* yttrium silver sulfide YAgS2 [P2/m], (100) surface plane, 6.5 Å film: DFT (LDA) ionization energy 5.3 eV
* Ag3AsS4 [I-42m]: PET-OMat-S+D3(BJ) (machine-learned potential) elastic constant C44 17.33 GPa, Voigt-Reuss-Hill Poisson ratio ν_VRH 0.411, longitudinal wave velocity of the polycrystalline aggregate 3.903 km s⁻¹, polycrystalline transverse sound velocity 1.518 km s⁻¹, θD from elastic constants 182.3 K
* ordered Hf0.875Zr0.125Si [Cm]: MS-PBEl electronic density of states near the Fermi level (within about 0.4 eV) 0.268 states/eV per atom
* Pt-Ni-Cu compound PtNi2Cu5 [I4/mmm], (100) surface plane, 3.6 Å film: hybrid DFT (HSE06) net spin moment 0.2 μB/atom
* Sr4TaSbN2O6 [Amm2]: hybrid DFT (HSE06) calculated band gap 4.0 eV
* ordered Hg0.25Zn0.75O [Pmn21], O-site F (site 2 of 3), 1 in 16: DFT-PBEsol (remark: doubtful) substitution energy -1.0 eV
* Co-Ni-Al compound CoNiAl6 [R3m], (11-20) surface plane, 5.5 Å film: DFT (r2SCAN) electronic density of states near the Fermi level (within about 0.2 eV) 0.529 states/eV per atom, spin polarization near the Fermi level -30.71 %, maximum atom-resolved spin moment 1.953 μB
* Nb-Fe-In compound NbFe2In [Fm-3m], neutral In-on-Fe antisite, 32-atom cell: DFT (LDA) electronic density of states near the Fermi level (within about 0.4 eV) 0.689 states/eV per atom, spin polarization near the Fermi level 7.00 %, total magnetic moment per cell 1.084 μB, maximum atom-resolved spin moment 0.690 μB
* KBa2BiO [P2/m], S substituting for O, 1 in 6: SevenNet-l3i5 (machine-learned potential) substitution energy 1.6 eV
* ordered La2PtPdAs0.5P1.5 [Imm2]: DFT (r2SCAN) ρ_calc 8.534 g/cc, average distance from each atom to its closest neighbor 2.687 Å, lattice parameter along the a axis 4.281 Å, unit-cell edge length b 16.23 Å, cell parameter along the c axis 7.430 Å, average distance between P and its 3 nearest neighbours 2.453 Å
* cobalt chromium iron oxide CoCrFeO4 [Imma]: BEEF-vdW (remark: not the ground state) electronic density of states near the Fermi level (within about 0.4 eV) 0.908 states/eV per atom, spin polarization near the Fermi level -21.01 %, maximum atom-resolved spin moment 3.733 μB
* Tl2MnGeCl6 [R-3]: DFT-PBEsol (remark: not the ground state) net spin moment 0.5 μB/atom